When a free-standing 0.73 nm thick (100) film of PtAl (P213) (6 atomic layers, both faces Al/Pt-terminated and cut 0.92 Å above the next Al/Pt layer, 300 K, current along the less conductive in-plane <100> axis) is calculated with RPBE on rescaled r2SCAN geometries (remark: not checked against measurements), the ballistic electrical conductance per unit transverse length is 4.58 G₀/nm, the ballistic conductance per unit cross-sectional area is 0.479 ×10¹⁵ S/m², the area-normalized ballistic conductance relative to bulk is 2.07 and the fraction of bulk conductivity at the same constant scattering time is 1.90.

When a free-standing 0.43 nm thick (111) film of IrAl (Pm-3m) (5 atomic layers, both faces Al-terminated, 300 K, current along [10-1]) is calculated with PBEsol on rescaled r2SCAN geometries (remark: not checked against measurements), the ballistic electrical conductance per unit transverse length is 4.27 G₀/nm, the ballistic conductance per unit cross-sectional area is 0.766 ×10¹⁵ S/m², the area-normalized ballistic conductance relative to bulk is 2.39 and the fraction of bulk conductivity at the same constant scattering time is 1.46.

When a freestanding 1.13-nm-thick (110)-oriented thin film of cobalt disilicide (CoSi2) (Fm-3m, no. 225) (slab of 6 atomic layers, ordered O adlayer (5 atoms/nm²) on the top surface, 300 K, transport along [001]) is calculated with RPBE on rescaled r2SCAN geometries (remark: not checked against measurements), the ballistic electrical conductance per unit transverse length is 6.33 G₀/nm, the ballistic conductance per unit cross-sectional area is 0.430 ×10¹⁵ S/m², the area-normalized ballistic conductance relative to bulk is 0.546, the fraction of bulk conductivity at the same constant scattering time is 0.263 and the ballistic conductance normalised by that of the bare film for the same transport direction is 1.17.

We ran DFT-r2SCAN on a free-standing 0.55 nm thick (0001) film of Pd2Si (P-62m) (3 atomic layers, both faces Pd/Si-terminated and cut 1.75 Å above the next Pd/Si layer, 300 K, current along [1-100]) (remark: not checked against measurements) and found that its ballistic electrical conductance per unit transverse length is 5.06 G₀/nm, its ballistic conductance per unit cross-sectional area is 0.720 ×10¹⁵ S/m², its area-normalized ballistic conductance relative to bulk is 2.05 and its fraction of bulk conductivity at the same constant scattering time is 1.28.

When a free-standing 1.42 nm thick (100) film of Mo (Im-3m) (9 atomic layers, 300 K, current along [001]) is calculated with DFT-r2SCAN (remark: not checked against measurements), the ballistic conductance per unit width for a Fermi level shift of -0.2 eV is 15.4 G₀/nm, the ballistic conductance per unit width for a Fermi level shift of -0.1 eV is 16.0 G₀/nm, the ballistic conductance per unit width for a Fermi level shift of +0.1 eV is 18.3 G₀/nm and the ballistic conductance per unit width for a Fermi level shift of +0.2 eV is 17.6 G₀/nm.

We ran PBEsol on rescaled r2SCAN geometries on a freestanding 1.21-nm-thick (110)-oriented thin film of rhodium (Rh) (Fm-3m, no. 225) (slab of 9 atomic layers, ordered O adlayer (9.8 atoms/nm²) on the top surface, 300 K, transport along [1-10]) (remark: not checked against measurements; functionals differ widely on its moments) and found that its ballistic electrical conductance per unit transverse length is 24.4 G₀/nm, its ballistic conductance per unit cross-sectional area is 1.58 ×10¹⁵ S/m², its area-normalized ballistic conductance relative to bulk is 0.677, its fraction of bulk conductivity at the same constant scattering time is 0.449 and its ballistic conductance normalised by that of the bare film for the same transport direction is 0.897.

We ran DFT-r2SCAN on a freestanding 0.44-nm-thick (100)-oriented thin film of Ru2Si (Pnma, no. 62) (atomic layers: 10, termination: Ru on Si (both faces), unrelaxed first interlayer spacing: 0.18 Å, temperature: 300 K, current direction: [001]) (remark: not checked against measurements; magnetic here, unlike the bulk, perhaps spuriously; functionals differ widely on its moments; a lower magnetic state may have been missed) and found that its ballistic electrical conductance per unit transverse length is 2.68 G₀/nm, its ballistic conductance per unit cross-sectional area is 0.472 ×10¹⁵ S/m², its area-normalized ballistic conductance relative to bulk is 0.872, its fraction of bulk conductivity at the same constant scattering time is 0.655 and its G↑/(G↑ + G↓) in the ballistic limit (↑ = majority spin) is 30 %.

We ran PBEsol on rescaled r2SCAN geometries on a free-standing 0.44 nm thick (110) film of Ag (Fm-3m) (3 atomic layers, 300 K, current along [001]) (remark: not checked against measurements) and found that its ballistic conductance per unit width for a Fermi level shift of -0.2 eV is 5.03 G₀/nm, its ballistic conductance per unit width for a Fermi level shift of -0.1 eV is 5.15 G₀/nm, its ballistic conductance per unit width for a Fermi level shift of +0.1 eV is 5.37 G₀/nm and its ballistic conductance per unit width for a Fermi level shift of +0.2 eV is 5.47 G₀/nm.

We ran PBEsol on rescaled r2SCAN geometries on a freestanding 0.48-nm-thick (0001)-oriented thin film of molybdenum phosphide (MoP) (P-6m2, no. 187) (3 atomic layers thick, P-terminated top and bottom, current in the [11-20] direction at 300 K) (remark: not checked against measurements; a lower magnetic state may have been missed) and found that its ballistic conductance per unit width for a Fermi level shift of -0.2 eV is 8.40 G₀/nm, its ballistic conductance per unit width for a Fermi level shift of -0.1 eV is 7.96 G₀/nm, its ballistic conductance per unit width for a Fermi level shift of +0.1 eV is 8.22 G₀/nm and its ballistic conductance per unit width for a Fermi level shift of +0.2 eV is 8.22 G₀/nm.

When a free-standing 0.78 nm thick (111) film of RuAl (Pm-3m) (9 atomic layers, both faces Al-terminated, 300 K, current along [10-1]) is calculated with PBEsol on rescaled r2SCAN geometries (remark: not checked against measurements), the ballistic conductance per unit width for a Fermi level shift of -0.2 eV is 7.46 G₀/nm, the ballistic conductance per unit width for a Fermi level shift of -0.1 eV is 6.39 G₀/nm, the ballistic conductance per unit width for a Fermi level shift of +0.1 eV is 5.43 G₀/nm and the ballistic conductance per unit width for a Fermi level shift of +0.2 eV is 6.46 G₀/nm.

When a freestanding 0.64-nm-thick (001)-oriented thin film of titanium disilicide (TiSi2) (Fddd, no. 70) (axes chosen so that a < b < c, 3-atomic-layer slab, ordered fluorine overlayer on the upper surface, coverage 5.1 atoms nm⁻², 300 K, current in the [1-10] direction) is calculated with PBEsol on rescaled r2SCAN geometries (remark: not checked against measurements; functionals differ widely on its moments), the ballistic electrical conductance per unit transverse length is 3.65 G₀/nm, the ballistic conductance per unit cross-sectional area is 0.444 ×10¹⁵ S/m², the area-normalized ballistic conductance relative to bulk is 0.711, the fraction of bulk conductivity at the same constant scattering time is 0.292 and the ballistic conductance normalised by that of the bare film for the same transport direction is 0.872.

When a freestanding 0.47-nm-thick (10-10)-oriented thin film of ruthenium (Ru) (P63/mmc, no. 194) (thickness 4 atomic layers, two Ru-terminated surfaces, each cut 0.78 Å above the underlying layer, T = 300 K, I ∥ [0001]) is calculated with PBEsol on rescaled r2SCAN geometries (remark: not checked against measurements), the ballistic electrical conductance per unit transverse length is 11.7 G₀/nm, the ballistic conductance per unit cross-sectional area is 1.95 ×10¹⁵ S/m², the area-normalized ballistic conductance relative to bulk is 1.15 and the fraction of bulk conductivity at the same constant scattering time is 0.750.

We ran DFT-r2SCAN on a freestanding 0.86-nm-thick (0001)-oriented thin film of osmium (Os) (P63/mmc, no. 194) (4-monolayer film, J ∥ [11-20], 300 K) (remark: not checked against measurements) and found that its ballistic electrical conductance per unit transverse length is 16.2 G₀/nm, its ballistic conductance per unit cross-sectional area is 1.45 ×10¹⁵ S/m², its area-normalized ballistic conductance relative to bulk is 1.24 and its fraction of bulk conductivity at the same constant scattering time is 1.10.

When a freestanding 1.84-nm-thick (110)-oriented thin film of copper dialuminide (CuAl2) (I4/mcm, no. 140) (17-layer slab, Al-terminated on both sides, outermost Al–Al interlayer spacing 1.35 Å before relaxation, ordered H adlayer on the top surface at 4.9 atoms/nm², transport along [1-1-1] at 300 K) is calculated with RPBE on rescaled r2SCAN geometries (remark: not checked against measurements), the ballistic electrical conductance per unit transverse length is 16.5 G₀/nm, the ballistic conductance per unit cross-sectional area is 0.683 ×10¹⁵ S/m², the area-normalized ballistic conductance relative to bulk is 0.703, the fraction of bulk conductivity at the same constant scattering time is 0.485 and the ballistic conductance normalised by that of the bare film for the same transport direction is 0.848.

When a freestanding 2.34-nm-thick (010)-oriented thin film of nickel monosilicide (NiSi) (Pnma, no. 62) (14-monolayer film, J ∥ [100], 300 K) is calculated with PBEsol on rescaled r2SCAN geometries (remark: not checked against measurements), the ballistic conductance per unit width for a Fermi level shift of -0.2 eV is 15.6 G₀/nm, the ballistic conductance per unit width for a Fermi level shift of -0.1 eV is 16.3 G₀/nm, the ballistic conductance per unit width for a Fermi level shift of +0.1 eV is 17.7 G₀/nm and the ballistic conductance per unit width for a Fermi level shift of +0.2 eV is 19.0 G₀/nm.

When a free-standing 1.84 nm thick (111) film of Al (Fm-3m) (8 atomic layers, 300 K, current along [1-21]) is calculated with PBEsol on rescaled r2SCAN geometries (remark: not checked against measurements), the ballistic conductance per unit width for a Fermi level shift of -0.2 eV is 29.6 G₀/nm, the ballistic conductance per unit width for a Fermi level shift of -0.1 eV is 30.1 G₀/nm, the ballistic conductance per unit width for a Fermi level shift of +0.1 eV is 29.6 G₀/nm and the ballistic conductance per unit width for a Fermi level shift of +0.2 eV is 29.5 G₀/nm.

When a free-standing 0.88 nm thick (110) film of Cu (Fm-3m) (7 atomic layers, 300 K, current along [1-10]) is calculated with DFT-r2SCAN (remark: not checked against measurements), the ballistic electrical conductance per unit transverse length is 14.0 G₀/nm, the ballistic conductance per unit cross-sectional area is 1.23 ×10¹⁵ S/m², the area-normalized ballistic conductance relative to bulk is 1.04 and the fraction of bulk conductivity at the same constant scattering time is 1.01.

When a freestanding 0.68-nm-thick (111)-oriented thin film of platinum (Pt) (Fm-3m, no. 225) (3-monolayer film, J ∥ [10-1], 300 K) is calculated with RPBE on rescaled PBEsol geometries (remark: not checked against measurements), the ballistic electrical conductance per unit transverse length is 16.0 G₀/nm, the ballistic conductance per unit cross-sectional area is 1.80 ×10¹⁵ S/m², the area-normalized ballistic conductance relative to bulk is 0.893 and the fraction of bulk conductivity at the same constant scattering time is 0.701.

We ran DFT-r2SCAN on a free-standing 1.81 nm thick (111) film of Ta (Im-3m) (19 atomic layers, 300 K, current along [10-1]) (remark: not checked against measurements; magnetic here, unlike the bulk, perhaps spuriously; functionals differ widely on its moments) and found that its ballistic electrical conductance per unit transverse length is 14.1 G₀/nm, its ballistic conductance per unit cross-sectional area is 0.600 ×10¹⁵ S/m², its area-normalized ballistic conductance relative to bulk is 0.353, its fraction of bulk conductivity at the same constant scattering time is 0.170 and its G↑/(G↑ + G↓) in the ballistic limit (↑ = majority spin) is 54 %.

We ran RPBE on rescaled r2SCAN geometries on a freestanding 0.45-nm-thick (110)-oriented thin film of molybdenum disilicide (MoSi2) (I4/mmm, no. 139) (2-monolayer film, J ∥ [1-1-1], 300 K) (remark: not checked against measurements) and found that its ballistic conductance per unit width for a Fermi level shift of -0.2 eV is 6.38 G₀/nm, its ballistic conductance per unit width for a Fermi level shift of -0.1 eV is 5.39 G₀/nm, its ballistic conductance per unit width for a Fermi level shift of +0.1 eV is 3.84 G₀/nm and its ballistic conductance per unit width for a Fermi level shift of +0.2 eV is 4.04 G₀/nm.

We ran DFT-r2SCAN on a free-standing 2.18 nm thick (111) film of NiSi2 (Fm-3m) (21 atomic layers, both faces Si-terminated and cut 0.78 Å above the next Ni layer, 300 K, current along [10-1]) (remark: not checked against measurements) and found that its ballistic conductance per unit width for a Fermi level shift of -0.2 eV is 11.9 G₀/nm, its ballistic conductance per unit width for a Fermi level shift of -0.1 eV is 12.2 G₀/nm, its ballistic conductance per unit width for a Fermi level shift of +0.1 eV is 14.8 G₀/nm and its ballistic conductance per unit width for a Fermi level shift of +0.2 eV is 15.4 G₀/nm.

When a freestanding 0.89-nm-thick (111)-oriented thin film of iridium (Ir) (Fm-3m, no. 225) (4-monolayer film, J ∥ [10-1], 300 K) is calculated with PBEsol + non-self-consistent spin-orbit coupling on rescaled r2SCAN geometries (remark: not checked against measurements), the ballistic electrical conductance per unit transverse length is 17.6 G₀/nm, the ballistic conductance per unit cross-sectional area is 1.54 ×10¹⁵ S/m², the area-normalized ballistic conductance relative to bulk is 0.796 and the fraction of bulk conductivity at the same constant scattering time is 0.602.

When a freestanding 1.29-nm-thick (100)-oriented thin film of nickel monoaluminide (NiAl) (Pm-3m, no. 221) (9 atomic layers thick, Al-terminated top and bottom, current in the [011] direction at 300 K) is calculated with DFT-r2SCAN (remark: not checked against measurements), the ballistic conductance per unit width for a Fermi level shift of -0.2 eV is 17.0 G₀/nm, the ballistic conductance per unit width for a Fermi level shift of -0.1 eV is 15.9 G₀/nm, the ballistic conductance per unit width for a Fermi level shift of +0.1 eV is 16.8 G₀/nm and the ballistic conductance per unit width for a Fermi level shift of +0.2 eV is 17.7 G₀/nm.

We ran DFT-r2SCAN on a freestanding 0.9-nm-thick (110)-oriented thin film of tungsten (W) (Im-3m, no. 229) (4-monolayer film, J ∥ [001], 300 K) (remark: not checked against measurements) and found that its ballistic conductance per unit width for a Fermi level shift of -0.2 eV is 15.8 G₀/nm, its ballistic conductance per unit width for a Fermi level shift of -0.1 eV is 16.1 G₀/nm, its ballistic conductance per unit width for a Fermi level shift of +0.1 eV is 15.9 G₀/nm and its ballistic conductance per unit width for a Fermi level shift of +0.2 eV is 16.5 G₀/nm.

When a free-standing 0.66 nm thick (112) film of NbP (I41md) (6 atomic layers, unlike faces with the top one Nb-terminated, 300 K, current along [1-10]) is calculated with DFT-r2SCAN (remark: not checked against measurements; magnetic here, unlike the bulk, perhaps spuriously; functionals differ widely on its moments), the ballistic conductance per unit width for a Fermi level shift of -0.2 eV is 1.71 G₀/nm, the ballistic conductance per unit width for a Fermi level shift of -0.1 eV is 1.74 G₀/nm, the ballistic conductance per unit width for a Fermi level shift of +0.1 eV is 1.10 G₀/nm and the ballistic conductance per unit width for a Fermi level shift of +0.2 eV is 2.51 G₀/nm.

When a free-standing 0.37 nm thick (111) film of TiN (Fm-3m) (3 atomic layers, both faces Ti-terminated, 300 K, current along [10-1]) is calculated with DFT-r2SCAN (remark: not checked against measurements; magnetic here, unlike the bulk, perhaps spuriously), the ballistic electrical conductance per unit transverse length is 5.61 G₀/nm, the ballistic conductance per unit cross-sectional area is 1.18 ×10¹⁵ S/m², the area-normalized ballistic conductance relative to bulk is 0.943, the fraction of bulk conductivity at the same constant scattering time is 0.365 and the proportion of the ballistic conductance G_bal in the spin channel with the higher transmission is 50 %.

We ran DFT-PBEsol on a freestanding 0.2-nm-thick (111)-oriented thin film of cobalt (Co) (Fm-3m, no. 225) (1-atomic-layer slab, [10-1] transport direction, 300 K) (remark: not checked against measurements) and found that its ballistic conductance per unit width for a Fermi level shift of -0.2 eV is 7.59 G₀/nm, its ballistic conductance per unit width for a Fermi level shift of -0.1 eV is 7.89 G₀/nm, its ballistic conductance per unit width for a Fermi level shift of +0.1 eV is 8.24 G₀/nm and its ballistic conductance per unit width for a Fermi level shift of +0.2 eV is 8.35 G₀/nm.

We ran RPBE on rescaled r2SCAN geometries on a freestanding 0.69-nm-thick (112)-oriented thin film of titanium trialuminide (Al3Ti) (I4/mmm, no. 139) (D022 structure, 3 atomic layers, 300 K, current along [1-10]) (remark: not checked against measurements; functionals differ widely on its moments) and found that its ballistic conductance per unit width for a Fermi level shift of -0.2 eV is 4.86 G₀/nm, its ballistic conductance per unit width for a Fermi level shift of -0.1 eV is 4.03 G₀/nm, its ballistic conductance per unit width for a Fermi level shift of +0.1 eV is 4.00 G₀/nm and its ballistic conductance per unit width for a Fermi level shift of +0.2 eV is 3.44 G₀/nm.

We ran RPBE on rescaled r2SCAN geometries on a free-standing 0.91 nm thick (010) film of TiSi (Pnma) (5 atomic layers, 300 K, current along [001]) (remark: not checked against measurements; very sensitive to the Fermi level) and found that its ballistic conductance per unit width for a Fermi level shift of -0.2 eV is 3.38 G₀/nm, its ballistic conductance per unit width for a Fermi level shift of -0.1 eV is 2.95 G₀/nm, its ballistic conductance per unit width for a Fermi level shift of +0.1 eV is 4.41 G₀/nm and its ballistic conductance per unit width for a Fermi level shift of +0.2 eV is 5.73 G₀/nm.

When a freestanding 1.77-nm-thick (001)-oriented thin film of niobium arsenide (NbAs) (I41md, no. 109) (12 atomic planes, different top and bottom terminations (top: Nb), ordered array of 8.3 F adatoms per nm² on the upper surface, at 300 K, current flow in the better-conducting in-plane ⟨100⟩ direction) is calculated with RPBE on rescaled r2SCAN geometries (remark: not checked against measurements), the ballistic conductance per unit width for a Fermi level shift of -0.2 eV is 10.7 G₀/nm, the ballistic conductance per unit width for a Fermi level shift of -0.1 eV is 9.80 G₀/nm, the ballistic conductance per unit width for a Fermi level shift of +0.1 eV is 5.53 G₀/nm and the ballistic conductance per unit width for a Fermi level shift of +0.2 eV is 4.51 G₀/nm.

We ran PBEsol on rescaled r2SCAN geometries on a freestanding 1.17-nm-thick (11-20)-oriented thin film of tungsten carbide (WC) (P-6m2, no. 187) (8-monolayer film, J ∥ [1-100], 300 K) (remark: not checked against measurements; functionals differ widely on its moments) and found that its ballistic conductance per unit width for a Fermi level shift of -0.2 eV is 4.70 G₀/nm, its ballistic conductance per unit width for a Fermi level shift of -0.1 eV is 4.53 G₀/nm, its ballistic conductance per unit width for a Fermi level shift of +0.1 eV is 6.23 G₀/nm and its ballistic conductance per unit width for a Fermi level shift of +0.2 eV is 6.15 G₀/nm.